Calculations on gaseous HfCp2Cl2⁺ (doublet, cation of: dichlorobis(cyclopentadienyl)hafnium) with ωB97X-D3(BJ) yield a highest Hirshfeld spin population on one cyclopentadienyl ligand of 0.59 and a Hirshfeld spin population per Cl atom of 0.04.